Crystal & Space group & Method & Result \\
\hline
AgBaIn2 & No. 160 & DFT (r2SCAN) & Ba 5p orbital occupancy per atom 6.0; normalized first moment of the occupied Ba 5p projected density of states about E_F -14.04 eV; Ag 4d orbital occupancy per atom 9.8; normalized first moment of the occupied Ag 4d projected density of states about E_F -5.11 eV; In 5s orbital occupancy per atom 1.4; normalized first moment of the occupied In 5s projected density of states about E_F -5.15 eV \\
LaCuS2 & Pnma & DFT (r2SCAN) & La 5d orbital occupancy per atom 1.8; La 4f orbital occupancy per atom 0.2; occupied La 4f band center relative to the valence band maximum -1.62 eV; Cu 3d orbital occupancy per atom 9.7; occupied Cu 3d band center relative to the valence band maximum -1.63 eV; S 3p orbital occupancy per atom 4.8 \\
Au5La3Zn6 & No. 71 & DFT (r2SCAN) & La 5d orbital occupancy per atom 2.6; normalized first moment of the occupied La 5d projected density of states about E_F -2.52 eV; La 4f orbital occupancy per atom 0.2; normalized first moment of the occupied La 4f projected density of states about E_F -1.89 eV; Au 5d orbital occupancy per atom 9.7; normalized first moment of the occupied Au 5d projected density of states about E_F -4.92 eV \\
La2Pt3Al4Sn & P-4m2 & DFT (r2SCAN) & La 5d orbital occupancy per atom 2.2; normalized first moment of the occupied La 5d projected density of states about E_F -2.37 eV; La 4f orbital occupancy per atom 0.2; normalized first moment of the occupied La 4f projected density of states about E_F -1.91 eV; Pt 5d orbital occupancy per atom 9.0; normalized first moment of the occupied Pt 5d projected density of states about E_F -3.60 eV \\
AuHf2Zn & No. 123 & DFT (r2SCAN) & Hf 5d orbital occupancy per atom 3.3; normalized first moment of the occupied Hf 5d projected density of states about E_F -2.19 eV; Au 5d orbital occupancy per atom 9.5; normalized first moment of the occupied Au 5d projected density of states about E_F -5.42 eV; Zn 3d orbital occupancy per atom 9.9; normalized first moment of the occupied Zn 3d projected density of states about E_F -7.36 eV \\
InMg5Sc6 & No. 65 & DFT (r2SCAN) & Sc 3d orbital occupancy per atom 2.0; normalized first moment of the occupied Sc 3d projected density of states about E_F -0.99 eV; In 5s orbital occupancy per atom 1.4; normalized first moment of the occupied In 5s projected density of states about E_F -5.81 eV; In 5p orbital occupancy per atom 3.2; normalized first moment of the occupied In 5p projected density of states about E_F -2.05 eV \\
C26H16N8O4 & P-1 & r2SCAN+rVV10 & C 2p orbital occupancy per atom 2.5; occupied C 2p band center relative to the valence band maximum -5.55 eV; H 1s orbital occupancy per atom 0.6; occupied H 1s band center relative to the valence band maximum -6.76 eV; O 2p orbital occupancy per atom 4.6; occupied O 2p band center relative to the valence band maximum -5.50 eV \\
CePd2P2 & I4/mmm & DFT (r2SCAN) & P 3p orbital occupancy per atom 3.5; normalized first moment of the occupied P 3p projected density of states about E_F -4.72 eV \\
Mn3TeO6 & R-3 & r2SCAN+U & O 2p orbital occupancy per atom 5.2; occupied O 2p band center relative to the valence band maximum -3.95 eV \\
BaTe3Ti & No. 194 & r2SCAN+rVV10 & Te 5p orbital occupancy per atom 4.7; normalized first moment of the occupied Te 5p projected density of states about E_F -2.56 eV \\
hexagonal GST225 & No. 164 & r2SCAN+rVV10 & Ge 4s orbital occupancy per atom 1.9; occupied Ge 4s band center relative to the valence band maximum -7.59 eV; Ge 4p orbital occupancy per atom 2.2; Sb 5s orbital occupancy per atom 1.9; occupied Sb 5s band center relative to the valence band maximum -9.27 eV; Sb 5p orbital occupancy per atom 2.8 \\
PdPt2Se4 & Fd-3m & DFT (r2SCAN) & Pd 4d orbital occupancy per atom 9.2; normalized first moment of the occupied Pd 4d projected density of states about E_F -2.59 eV; Pt 5d orbital occupancy per atom 8.5; normalized first moment of the occupied Pt 5d projected density of states about E_F -4.40 eV; Se 4p orbital occupancy per atom 4.3; normalized first moment of the occupied Se 4p projected density of states about E_F -4.45 eV \\
VGa & P21/m & DFT (r2SCAN) & V 3d orbital occupancy per atom 4.0; normalized first moment of the occupied V 3d projected density of states about E_F -1.90 eV; Ga 4s orbital occupancy per atom 1.1; normalized first moment of the occupied Ga 4s projected density of states about E_F -7.57 eV; Ga 4p orbital occupancy per atom 2.4; normalized first moment of the occupied Ga 4p projected density of states about E_F -4.03 eV \\
MgZn3Zr4 & No. 123 & DFT (r2SCAN) & Zr 4d orbital occupancy per atom 3.5; normalized first moment of the occupied Zr 4d projected density of states about E_F -1.55 eV; Zn 3d orbital occupancy per atom 9.9; normalized first moment of the occupied Zn 3d projected density of states about E_F -7.15 eV \\
AlZr4N3 & P63/mmc & DFT (r2SCAN) & Al 3p orbital occupancy per atom 2.2; normalized first moment of the occupied Al 3p projected density of states about E_F -2.51 eV; Zr 4d orbital occupancy per atom 2.6; normalized first moment of the occupied Zr 4d projected density of states about E_F -3.50 eV; N 2p orbital occupancy per atom 4.1; normalized first moment of the occupied N 2p projected density of states about E_F -5.45 eV \\
Sc3Pt2CuIn3 & P-62m & DFT (r2SCAN) & In 5s orbital occupancy per atom 1.2; normalized first moment of the occupied In 5s projected density of states about E_F -6.07 eV; In 5p orbital occupancy per atom 2.5; normalized first moment of the occupied In 5p projected density of states about E_F -2.89 eV \\
Ag5BiS4 & Pmmn & DFT (r2SCAN) & Ag 4d orbital occupancy per atom 9.8; occupied Ag 4d band center relative to the valence band maximum -4.01 eV; Bi 6s orbital occupancy per atom 1.9; occupied Bi 6s band center relative to the valence band maximum -10.95 eV; Bi 6p orbital occupancy per atom 2.3; S 3p orbital occupancy per atom 4.8 \\
Ag2Ga2La5 & No. 64 & DFT (r2SCAN) & La 5d orbital occupancy per atom 2.1; normalized first moment of the occupied La 5d projected density of states about E_F -1.38 eV; La 4f orbital occupancy per atom 0.1; normalized first moment of the occupied La 4f projected density of states about E_F -1.13 eV; Ag 4d orbital occupancy per atom 9.7; normalized first moment of the occupied Ag 4d projected density of states about E_F -5.12 eV \\
V6MnFe5 & Immm & DFT (r2SCAN) & V 3d orbital occupancy per atom 3.9; normalized first moment of the occupied V 3d projected density of states about E_F -2.34 eV; Mn 3d orbital occupancy per atom 5.8; normalized first moment of the occupied Mn 3d projected density of states about E_F -2.77 eV; Fe 3d orbital occupancy per atom 6.7; normalized first moment of the occupied Fe 3d projected density of states about E_F -3.22 eV \\
Al2O6SiZn & No. 15 & DFT (r2SCAN) & Zn 3d orbital occupancy per atom 9.9; occupied Zn 3d band center relative to the valence band maximum -4.14 eV; Al 3p orbital occupancy per atom 0.7; occupied Al 3p band center relative to the valence band maximum -3.25 eV; Si 3p orbital occupancy per atom 0.9; occupied Si 3p band center relative to the valence band maximum -4.04 eV \\
C10H12CdN2O8S2 & No. 14 & r2SCAN+rVV10 & C 2p orbital occupancy per atom 2.8; occupied C 2p band center relative to the valence band maximum -4.39 eV; O 2p orbital occupancy per atom 4.9; occupied O 2p band center relative to the valence band maximum -2.85 eV; S 3p orbital occupancy per atom 1.5; occupied S 3p band center relative to the valence band maximum -6.37 eV \\
Zr2Pd4Zn3 & C2/m & DFT (r2SCAN) & Zr 4d orbital occupancy per atom 3.2; normalized first moment of the occupied Zr 4d projected density of states about E_F -2.88 eV; Pd 4d orbital occupancy per atom 9.3; normalized first moment of the occupied Pd 4d projected density of states about E_F -3.82 eV; Zn 3d orbital occupancy per atom 9.9; normalized first moment of the occupied Zn 3d projected density of states about E_F -7.73 eV \\
AuS2SeSnY & No. 63 & r2SCAN+rVV10 & Y 4d orbital occupancy per atom 1.7; Au 5d orbital occupancy per atom 9.5; occupied Au 5d band center relative to the valence band maximum -4.51 eV; Sn 5s orbital occupancy per atom 1.9; occupied Sn 5s band center relative to the valence band maximum -6.31 eV; Sn 5p orbital occupancy per atom 1.7 \\
B4FeY & No. 55 & DFT (r2SCAN) & Y 4d orbital occupancy per atom 2.0; normalized first moment of the occupied Y 4d projected density of states about E_F -4.23 eV; Fe 3d orbital occupancy per atom 6.7; normalized first moment of the occupied Fe 3d projected density of states about E_F -2.51 eV; B 2p orbital occupancy per atom 2.5; normalized first moment of the occupied B 2p projected density of states about E_F -4.53 eV \\